Computed values

- Pb₂HgZnTe₄ [#25]: N12 volume 39 Å³/atom
- GaInB₃As₅ [#8]: DFT-r2SCAN E_form 0.0 eV/atom
- LaMnCoGe₂ [#119]: HSEsol magnetization M 1.2 μB/atom
- TaIr2Ga [P4/mmm]: DFT-r2SCAN volume 15 Å³/atom